HfO₂ layer on the (001) surface of silicon, Hf atom (bonded to 8 O at 2.00 to 2.73 Å; 2.8 Å from the defect's centre; 2.9 Å into the amorphous HfO2 from the interface) at interstitial H (charge +1; 2.2 Å into the amorphous HfO2 from the interface) in a stack | r²SCAN ΔSCF on HSE06 geometries (remark: atoms' shifts narrowly missed their lab check; one small model of the interface; a final state kept from drawing electrons into an empty level; the frozen core made Hf's shifts 21% too large in test molecules) | core-level Hf 4f binding-energy shift (relative to the mean line inside the amorphous HfO2 without the defect): 0.55 eV
InGaZnO4 (space group P2/m), Hf on In's site next to a vacancy of Ga, Ga and Zn ordered in rows, charge -2, on the In site with 6 O at 2.15 to 2.21 Å, atom: Hf with 7 O at 1.97 to 2.41 Å, part of the defect | HSE06 ΔSCF on r²SCAN geometries (remark: such values missed their lab check, which had only other elements; the frozen core may make Hf's shifts 10 to 20% too large) | core-level Hf 4f binding-energy shift (relative to Hf on Ga's site at charge +1): -0.83 eV
monoclinic HfO2 (space group P21/c), F on O's site next to Si on Hf's site, charge +1, on the O site with 3 Hf at 2.04 to 2.14 Å, atom: Hf with 6 O at 2.03 to 2.22 Å and 1 F at 2.12 Å, 2.1 Å from the defect | PBEsol ΔSCF on r²SCAN geometries (remark: such values missed their lab check, which had only other elements; the frozen core may make Hf's shifts 10 to 20% too large) | core-level Hf 4f binding-energy shift (relative to the perfect crystal): 0.40 eV
Pt(111)/a-HfO₂/Pt(111), Hf atom (bonded to 5 O at 2.02 to 2.19 Å and 2 Pt at 2.63 to 3.39 Å; 2.3 Å into the amorphous HfO2 from the electrode's outer plane) in a stack | r²SCAN ΔSCF (remark: atoms' shifts narrowly missed their lab check; one small model of the interface; the stack has a lower, rebuilt form; the shift's zero is unsure by a few tenths of an eV; the frozen core made Hf's shifts 21% too large in test molecules) | core-level Hf 4f binding-energy shift (relative to the mean line 3 to 5.5 Å from the metal in the amorphous HfO2): -0.54 eV
amorphous HfO2 on amorphous SiO2 (model 2), Hf atom (bonded to 6 O at 2.01 to 2.30 Å; 6.1 Å into the amorphous HfO2 from the interface) in a stack | HSE06 ΔSCF (remark: atoms' shifts narrowly missed their lab check; one small model of the interface; the frozen core made Hf's shifts 21% too large in test molecules) | core-level Hf 4f binding-energy shift (relative to the mean line inside the amorphous HfO2): 0.15 eV
amorphous InGaZnO₄ with an amorphous HfO₂ overlayer, Hf atom (bonded to 5 O at 1.96 to 2.12 Å; 2.9 Å from the defect's centre; 2.2 Å into the amorphous HfO2 from the interface) at an O vacancy with added H (charge +3; 0.2 Å into the amorphous InGaZnO4 from the interface) in a stack | PBEsol ΔSCF on HSE06 geometries (remark: atoms' shifts narrowly missed their lab check; one small model of the interface; includes a wider rearrangement of the stack; atoms move off their sites; the passivant doesn't stay bonded at the defect; the frozen core made Hf's shifts 21% too large in test molecules) | core-level Hf 4f binding-energy shift (relative to the same atom without the defect): 0.18 eV | initial-state part of the Hf 4f shift (relative to the same atom without the defect): 0.08 eV | final-state (screening) part of the Hf 4f shift (relative to the same atom without the defect): 0.10 eV
amorphous HfO₂ with an amorphous La₂O₃ overlayer, Hf atom (bonded to 8 O at 2.11 to 2.49 Å; 4.4 Å into the amorphous HfO2 from the interface) in a stack | r²SCAN ΔSCF on HSE06 geometries (remark: atoms' shifts narrowly missed their lab check; one small model of the interface; the frozen core made Hf's shifts 21% too large in test molecules) | core-level Hf 4f binding-energy shift (relative to the mean line inside the amorphous HfO2): 0.28 eV
aluminum-doped HfO₂/SiO₂ on (001) silicon, Hf atom (bonded to 5 O at 1.93 to 2.21 Å; 0.5 Å into the amorphous SiO2 from the SiO2/HfO2 interface nearest the channel's upper face) in a stack | PBEsol ΔSCF on HSE06 geometries (remark: atoms' shifts narrowly missed their lab check; one small model of the interface; a final state kept from drawing electrons into an empty level; the frozen core made Hf's shifts 21% too large in test molecules; includes this model's interface dipole) | core-level Hf 4f binding-energy shift (relative to the mean line inside the amorphous HfO2): -0.45 eV | initial-state part of the Hf 4f shift (relative to the mean line inside the amorphous HfO2): -0.79 eV | final-state (screening) part of the Hf 4f shift (relative to the mean line inside the amorphous HfO2): 0.34 eV